r2SCAN run on tetragonal InSc₂YN₄ (space group I4/mmm) (remark: doubtful) finished: hole effective mass (harmonic mean over directions) = 0.539 m_0